Computed values

Q: What does B3LYP-D4/C-PCM with 12 explicit outer waters give for the [TeF4(H2O)] species in an aqueous medium (square pyramidal, singlet)?
A: The mean bond length ⟨Te–F⟩ is 2.004 Å, the d_avg(Te–OH₂) is 2.174 Å, the number of solute–outer water hydrogen bonds with the solute as donor is 2 and the H-bond count with outer waters (solute as acceptor) is 3.

Task: estimate the B3LYP-D4/C-PCM with 12 explicit outer waters result for the [TeF2(OH)2(H2O)] species in an aqueous medium (square pyramidal, singlet).
Answer: mean bond length ⟨Te–F⟩ 2.063 Å, average Te–OH bond length 1.944 Å, d_avg(Te–OH₂) 2.702 Å, number of solute–outer water hydrogen bonds with the solute as donor 3 and H-bond count with outer waters (solute as acceptor) 2